We ran PBEsol on NaSc2NbO6 [R3, No. 146] (remark: doubtful: two programs disagree under PBEsol) and found that its electron band mass is 2.52 mₑ.
We ran mBEEF on Rb$_{2}$Cs$_{2}$ThO$_{4}$ [C2/m] and found that its electron band mass is 0.65 mₑ.